Simulation summary

| compound | space group | method | modulus of rigidity (Hill average) [GPa] | modulus of elasticity (Hill average) [GPa] | elastic stiffness constant C11 [GPa] | elastic stiffness constant C12 [GPa] | elastic stiffness constant C13 [GPa] | elastic stiffness constant C33 [GPa] |
|---|---|---|---|---|---|---|---|---|
| Ba2IrRhAs2F2 | P-4m2, no. 115 | PET-MAD-S 1.6 (machine-learned potential) | 31.89 | 82.74 | 123.9 | 40.53 | 51.48 | 83.60 |